When a surface Cu atom (bonded to 9 Cu, and to O of the adsorbate; 0.1 Å above the adsorbate-free surface's top heavy atom) beside intact adsorbed ethylene glycol on adsorbate-free Cu (111) facet (coverage 1.14 per nm²) is calculated with PBEsol ΔSCF on r2SCAN+rVV10 geometries, the core-level Cu 2p3/2 binding energy (from the Fermi level, calibrated to one measured line) is 932.42 eV and the core-level Cu 2p3/2 binding-energy shift (relative to the substrate's own line) is -0.39 eV.